First-principles data

According to rev-vdW-DF2, Ru(PF3)5 adsorbed on Ru(0001) precovered with 7.5 O per nm² (1.59 nm² cell) has a sum of net atomic Bader charges over the adsorbate of -0.03 e, a change in work function due to adsorption of -0.20 eV and an ω_max of the adsorbate (harmonic) of 901 cm⁻¹.
According to r²SCAN on HSE06 geometries, a Cl(C) center in C [Fd-3m] (charge -1, spin 1, about C2v symmetry, nucleus: C with 4 C at 1.53 to 1.55 Å, 2.33 Å from the atom with the most spin, mean of 2 alike) (remark: in a test radical the isotropic part was over 25% off the all-electron value) has a ¹³C isotropic hyperfine parameter a_iso of 10.3 MHz and a dipolar part of the ¹³C hyperfine interaction, (A∥ − A_iso)/2 of 0.83 MHz.
At the rev-vdW-DF2 level, the band of the torsion of OH bonded to Ga (mixed with the bend of OH bonded to two Zn; 2 modes per cell) on a-InGaZnO4 with 6.9 surface OH sites per nm² (simulation cell of 1.2 nm²) (remark: such values missed their lab check in r2SCAN+rVV10; one small patch, and a learned potential made the glass) shows an ω_harm (intensity-weighted mean) of 485 cm⁻¹.
According to optB86b-vdW on r²SCAN geometries, V(Os) migration in Os [P6_3/mmc] (native-atom diffusion, not impurity diffusion) (remark: not checked against measurements) has an Em in the (001) plane of 3.09 eV and an upper bound on the 3D migration barrier of 3.24 eV.
According to r²SCAN + Boltzmann transport with electron-phonon scattering, AgZr2 [I4/mmm] (remark: this method missed its lab check on Hall coefficients for a constant mean free path) has a normal Hall coefficient at 295 K (low field along a, negative for n-type conduction) of 5.68 ×10⁻¹⁰ m³/C, a weak-field ordinary Hall constant at 295 K for a c-axis field (positive if hole-like) of 0.830 ×10⁻¹⁰ m³/C, a direction-averaged ordinary low-field Hall coefficient RH at 295 K (negative for electrons) of 4.07 ×10⁻¹⁰ m³/C and a phonon-limited Hall mobility at 295 K from direction-averaged transport coefficients of 16 cm²/Vs.
At the HSE06 hybrid DFT level, substitutional defect Y_Mo in an unsupported 2H-MoS2 sheet one monolayer thick (remark: such sites, shapes and spins missed their lab check) shows a d(Y–S) to the nearest neighbour at q = +1 of 2.62 Å, a Bader (QTAIM) charge of the Y atom, q = +1 of 1.81 e, a d(Y–S) to the nearest neighbour at q = 0 of 2.61 Å, a Bader (QTAIM) charge of the Y atom, q = 0 of 1.80 e, a d(Y–S) to the nearest neighbour at q = -1 of 2.60 Å and a Bader (QTAIM) charge of the Y atom, q = -1 of 1.78 e.
At the PBE0-D3(BJ)//ωB97X-D3(BJ) level, the gas-phase ion-pair formation e⁻ + SnMe3(OPh) → SnMe2(OPh)⁺ (rearranged) + CH3⁻ + e⁻ (remark: not checked against measurements) shows a thermodynamic energy threshold E_thr at 0 K of 9.38 eV.
According to transition-state theory on optB88-vdW//r²SCAN+rVV10 (no better than guessing on published processes), the initial uptake of (diisopropylamino)silane with no inhibitor on adsorbate-free W(110) against non-crystalline Si3N4 with 4.3 NH2 and 4.3 NH per square nanometre (precursor pressure at the surface 10 Pa) (remark: r2SCAN+rVV10 missed its lab check on sticking probabilities; first steps on ideal surfaces, not a film's selectivity; one patch of a glass that a learned potential made; the slab has a lower form; this approach missed its lab check on selectivity; uptake on Si3N4 may be too low; uptake on W(110) may be too high) has an orders of magnitude by which uptake on W(110) is faster than on Si3N4 at 150 °C of 11.4, an orders of magnitude by which uptake on W(110) is faster than on Si3N4 at 250 °C of 10.4 and an orders of magnitude by which uptake on W(110) is faster than on Si3N4 at 350 °C of 9.8.